Calculated properties

formula	method	remark	log₁₀ of the rate coefficient in cm³ molecule⁻¹ s⁻¹ at 100 °C in the high-pressure limit	log₁₀ of the rate coefficient in cm³ molecule⁻¹ s⁻¹ at 200 °C in the high-pressure limit	log₁₀ of the rate coefficient in cm³ molecule⁻¹ s⁻¹ at 300 °C in the high-pressure limit	log₁₀ of the rate coefficient in cm³ molecule⁻¹ s⁻¹ at 400 °C in the high-pressure limit
the gas-phase protolysis SiHF(CH3)2 + HF → SiHF2CH3 + CH4	transition-state theory with Eckart tunneling on CCSD(T)//ωB97X-D3(BJ)	the same calculation in ωB97M-V missed its lab check on rates	-32.7	-28.6	-26.0	-24.1
exchange reaction TaH3(CH3O)2(g) + SiH4(g) → TaH4(CH3O)(g) + SiH3OCH3(g)	transition-state theory with Eckart tunneling on r2SCAN-D4//ωB97X-D3(BJ)	not checked against measurements; in ωB97M-V at 300 °C it's limited by the products' separation, so only an upper bound	-26.0	-22.0	-19.5	-18.1